Calculated properties

## Sr2Fe2OS2H2 (space group I4/mmm, no. 139)
TM results
calculated band gap: 0.00 eV

## AgGe (space group Cmcm, no. 63)
HSE06 hybrid DFT results
calculated band gap: 0.00 eV

## MgZn3S2Se2 (space group R3m)
GW (G0W0 from r2SCAN) results
calculated band gap: 2.93 eV

## Ta3VC2 (space group Pm, no. 6)
HSE06 hybrid DFT results
calculated band gap: 0.00 eV

## In4NAs3 (space group P3m1, no. 156), pressurized to 6 GPa
HISS results
calculated band gap: 0.00 eV

## TaNbAs2O10 (space group Amm2, no. 38)
WC results
calculated band gap: 2.75 eV

## InGeSb (space group P3m1, no. 156)
HSE06 hybrid DFT results
calculated band gap: 0.00 eV

## Mg2SrS3 (space group P-3m1)
HSE06 hybrid DFT results
calculated band gap: 3.51 eV